Calculated properties

Compound & Space group & Method & Average volume per atom [Å^3/atom] \\
\hline
BaPt4Ga & Cmmm & DFT (r2SCAN) & 19.3 \\
ZrSn$_2$S$_6$ & No. 162 & r2SCAN+rVV10 & 23.4 \\
Mg$_2$NiSn & No. 216 & DFT (r2SCAN) & 17.3 \\
copper oxyselenite (Cu$_2$O(SeO$_3$)) & No. 12 & r2SCAN+rVV10 & 14.1 \\
NaYSi$_2$O$_4$(OH)$_4$ & No. 5 & r2SCAN+rVV10 & 9.3 \\
TaO$_2$I & No. 63 & DFT (r2SCAN) & 19.7 \\
Sm$_4$Mg$_{13}$Ni$_4$Cd$_3$ & No. 38 & DFT (r2SCAN) & 21.4 \\
CuBS2 & P21/c & DFT (r2SCAN) & 14.8 \\
LiTiF3 & Fddd & r2SCAN+U & 12.3 \\
Ca$_2$MgC$_6$ & No. 64 & DFT (r2SCAN) & 14.7 \\
Rb$_2$OsTaO$_6$ & No. 225 & DFT (r2SCAN) & 12.7 \\
BaMn2SiP & P4/mmm & DFT (r2SCAN) & 21.1 \\